Computed values

compound  case  theory  remark  harmonic vibrational frequency [1/cm]  harmonic vibrational frequency upon H-to-D isotopic substitution [1/cm]
Si(100)-(2×1), with one H on each dimer atom  band of the C-C stretch of CH3 bonded to C (mixed with the rock of CH3 bonded to C; bend of CH bonded to two C and Ru; the lower in wavenumber of 2 such; one mode per cell) at the reacting site after the step Si-H* + Ru(EtCp)(dmpd) → Si-Ru(EtCp)* + Hdmpd (dmpd = 2,4-dimethylpentadienyl), 1.2 nm² cell  r²SCAN+rVV10  the product may have lower forms  988  763